Calculated properties

When atomic H adsorbed on Si-terminated C54-TiSi2(111) precovered with 15.4 F per nm² (slab area 1.36 × 10⁻¹⁴ cm² per cell) is calculated with rev-vdW-DF2 (remark: the surface itself rearranges; the layer rearranges into a lower form than its reference; an adsorbed state may be short-lived; the layer has a lower arrangement that the search missed; may include a further rebuilding of the surface), the shortest bond from adsorbate H to surface Si is 1.46 Å. We ran rev-vdW-DF2 on the H adatom on F-precovered, Si-terminated NbSi₂(101̄2) (7.8 F/nm²) (slab area 1.53 × 10⁻¹⁴ cm² per cell) (remark: the surface itself rearranges; the layer has a lower arrangement that the search missed) and found that its shortest bond from adsorbate H to surface Si is 1.61 Å and its shortest bond from adsorbate H to surface Nb is 2.08 Å.